Compound & Symmetry & Theory & Electrical resistivity at 300 K [uOhm cm] \\
\hline
YbNiAl4 & Cmcm, orthorhombic & DFT (r2SCAN) & 10.8 \\